First-principles data

| formula | symmetry | method | remark | ΔH_mix relative to Ag6Cu (Immm) and Au6Cu (Immm) [meV per atom] |
|---|---|---|---|---|
| Ag-Au-Cu compound AgAu5Cu | Imm2 | r2SCAN | doubtful: the cell and its end members may not have kept one structure | -20.70 |